{"formula": "GeMnO3", "sg": "#161", "xc": "rigid-ion Morse (force field)", "remark": "not the ground state; doubtful; without LO-TO splitting", "highest-frequency Γ mode without LO–TO splitting [1/cm]": 939}
{"formula": "ordered ZnS0.6Se0.2Te0.2", "sg": "#44", "xc": "DFT-PBEsol", "CBM effective mass [m_0]": 0.13}
{"formula": "ordered Hf0.25Ti0.75O2", "sg": "#12", "case": "ε_[001] = -0.75%, uniaxial", "xc": "WC", "remark": "doubtful", "CBM effective mass [m_0]": 0.91}
{"formula": "HfNbO4", "sg": "#115", "case": "ε_[001] = +1.2%, uniaxial", "xc": "DFT-PBEsol", "mean density of states in a window of roughly ±0.2 eV centred on EF [states/eV per atom]": 0.647, "energy difference ΔE with respect to the unstrained lattice [meV per atom]": 1.150, "tension-positive uniaxial stress [GPa]": 3.496}
{"formula": "ordered Ge0.5Si0.5O2", "sg": "#109", "case": "under biaxial strain of +1% in the (001) plane", "xc": "HSE06@PBE", "computed Eg (direct) [eV]": 4.872}
{"formula": "Ni4GeSi3", "sg": "Pm", "case": "-0.75% uniaxial strain along [001]", "xc": "r2SCAN+rVV10", "mean density of states in a window of roughly ±0.2 eV centred on EF [states/eV per atom]": 0.244}
{"formula": "Bi2Te3", "case": "2D sheet", "xc": "HSE06@PBE", "ionization potential (IP) [eV]": 5.56}
{"formula": "BiSe2Te2V", "sg": "#10", "xc": "DFT-r2SCAN", "remark": "doubtful: it includes the strain energy of another functional's geometry", "E_f [eV per atom]": -0.34}
{"formula": "Al2O7Sn2", "sg": "#12", "xc": "DFT-PBEsol", "remark": "doubtful: it relaxed to a cell whose proportions differ from the given one's by over 8%", "CBM effective mass [m_0]": 0.28}
{"formula": "ordered GaP0.5As0.5", "sg": "#156", "case": "[11-20]–[1-100] shear strain: +4.5%", "xc": "GW (G₀W₀@PBEsol)", "computed Eg (direct) [eV]": 1.310, "lab value": "GaP0.5As0.5 (alloy, F-43m): smallest direct gap = 2.04 eV (polycrystal, 1e+17 carriers per cm³, 300 K, electroreflectance)"}
{"formula": "CoNiSi4", "sg": "#166", "xc": "DFT-PBE", "computed band gap [eV]": 0.00}
{"formula": "Al5As6Ga", "sg": "#25", "xc": "rSCAN", "cell volume per atom [Å3/atom]": 22.9}
{"formula": "herzenbergite (SSn)", "case": "+1% [001] uniaxial strain, lateral dimensions fixed", "xc": "revPBE", "mh* (harmonic average over directions) [m_0]": 0.317, "lab value": "unstrained SSn (orthorhombic, Pnma): hole mass = 0.95 m_e (density-of-states)"}
{"formula": "Hf2ZrCN2", "sg": "C2/m", "case": "C2/m order", "xc": "DFT-PBEsol", "mean density of states in a window of roughly ±0.4 eV centred on EF [states/eV per atom]": 0.261}
{"formula": "Co3IrRu2Ta2", "sg": "#12", "case": "under biaxial strain of +0.75% in the (001) plane", "xc": "PET-MAD-S 1.6 (machine-learned potential)", "energy difference ΔE with respect to the unstrained lattice [meV per atom]": 2.549, "average of the two in-plane principal stresses (tension taken as positive) [GPa]": 3.999}
{"formula": "CaF4Pb", "sg": "#129", "xc": "LAK", "CBM effective mass [m_0]": 0.65}